| Formula | Theory | Remark | Result |
|---|---|---|---|
| CsO(010) [Immm] grown on InP(111)B [F-43m] | r2SCAN+rVV10 | - | work of separation W_sep 0.739 J m-2; smallest cross-interface atomic separation 2.11 angstrom; dipole-induced potential shift at the interface -1.65 eV |
| TaSi2(0001) [P6422] grown on NbSi2(0001) [P6222], fit 2 | r2SCAN+rVV10 | - | work of separation W_sep 5.31 J m-2; smallest cross-interface atomic separation 2.55 angstrom; contact potential across the interface 0.226 eV |
| AuSn4(110) [Ccce] deposited on KI(110) [Fm-3m] | r2SCAN+rVV10 with HSE06 band edges | this method failed a lab check: a barrier's change between two metals on one substrate | electron Schottky barrier 2.51 eV; hole Schottky barrier 2.20 eV |
| BaF2(110) [Fm-3m] grown on CuInS2(110) [I-42d] | r2SCAN+rVV10 | - | work of separation W_sep 0.550 J m-2; smallest cross-interface atomic separation 2.09 angstrom; dipole-induced potential shift at the interface -2.05 eV |
| Fe2B(001) [I4/mcm] grown on XeIF7(001) [I4/m] | r2SCAN+rVV10 | - | smallest cross-interface atomic separation 1.97 angstrom; dipole-induced potential shift at the interface -2.10 eV |
| Fm-3m Pt(100) on Fm-3m Th(100), fit 2 | r2SCAN+rVV10 | - | work of separation W_sep 5.21 J m-2; smallest cross-interface atomic separation 2.65 angstrom; contact potential across the interface 2.25 eV |
| IrSi/CdS(10-10) | r²SCAN | - | interface energy E_int 1.67 J m-2 |
| ZrPtGe(001) [Pnma] grown on Au(111) [Fm-3m] | r2SCAN+rVV10 | - | work of separation W_sep 2.62 J m-2; smallest cross-interface atomic separation 2.65 angstrom; contact potential across the interface -0.767 eV |
| P-3m1 SrMg2As2(0001) on P63/mmc MoSe2(0001) | r2SCAN+rVV10 with HSE06 band edges | - | valence band offset (SrMg2As2 relative to MoSe2) 0.977 eV; conduction band offset (SrMg2As2 relative to MoSe2) 1.43 eV |
| MgB2(10-10) [P6/mmm] grown on Cu(100) [Fm-3m], fit 4 | r2SCAN+rVV10 | - | work of separation W_sep 3.26 J m-2; smallest cross-interface atomic separation 1.96 angstrom; contact potential across the interface 0.0456 eV |
| Fm-3m Au(111) on P4/mbm RbAlF4(001) | r2SCAN+rVV10 | this method failed a lab check: work of separation | work of separation W_sep 0.198 J m-2 |
| Al(111) [Fm-3m] grown on SrBi2O4(100) [C2/m] | r2SCAN+rVV10 | - | smallest cross-interface atomic separation 1.84 angstrom; dipole-induced potential shift at the interface 1.41 eV |